Simulation summary

Compound & Symmetry & Case & Functional & Result \\
\hline
NaTlCdTe₂ & C2/m & In atom occupying a Cd lattice site (InCd), site fraction 1/6 & DFT-PBEsol & substitution energy 0.58 eV \\
BaLaSi₂ & P2₁/m & Lu atom occupying a Ba lattice site (LuBa), site fraction 1/8 & DFT-r2SCAN & density of states within about 0.4 eV of the Fermi level 0.646 states/eV per atom \\
HfTiGe(0 0 1) surface & I4/mmm & 14.7 Å thick layer & DFT (LDA) & work function 3.65 eV \\
HfAg3 & P4/nmm & neutral H interstitial, 32-atom cell & DFT-r2SCAN & density of states within about 0.4 eV of the Fermi level 0.332 states/eV per atom \\